an adlayer of atomic N on Al/Ru-terminated RuAl(110) (1.01 nm² cell) was studied in RPBE//rev-vdW-DF2 (remark: not checked against measurements; the surface itself rearranges; may be far too high, as forms that rebuild the surface were set aside), where its E_f per adsorbate at 14.8 nm⁻² (average, referenced to N2(g)) equals 0.47 eV and its E_f per adsorbate at 15.8 nm⁻² (average, referenced to N2(g)) equals 1.01 eV.
chemisorbed atomic N adlayer on mixed Al/Cu-terminated θ-CuAl2(101) (1.41 nm² cell) was studied in optB88-vdW//rev-vdW-DF2 (remark: not checked against measurements; the surface itself rearranges; at best metastable in rev-vdW-DF2; lies above a mixture of thinner and denser layers in rev-vdW-DF2), where its E_f per adsorbate at 2.1 nm⁻² (average, referenced to N2(g)) equals -1.27 eV.
an adlayer of hfac on Ir(100) (1.86 nm² cell, hfac: hexafluoroacetylacetonate) was studied in r²SCAN+rVV10//rev-vdW-DF2 (remark: not checked against measurements; a forced packing, past saturation), where its ΔE_f per adsorbate at θ = 3.2 nm⁻² (ref. H2O(g), CH4(g), HF(g), H2(g)) equals 9.25 eV and its ΔE_f per adsorbate at θ = 3.8 nm⁻² (ref. H2O(g), CH4(g), HF(g), H2(g)) equals 9.76 eV.
Within r²SCAN+rVV10//rev-vdW-DF2, CH adsorbed on the η2-phase CuAl (001) surface, Al/Cu-terminated, in the b < c < a cell setting (1.23 nm² cell) (remark: not checked against measurements; the surface itself rearranges; at best metastable in rev-vdW-DF2; lies above a mixture of thinner and denser layers in rev-vdW-DF2) is found to have an adlayer formation energy per adsorbate at 10.6/nm², with gaseous CH4 and H2 as reference states of 2.02 eV.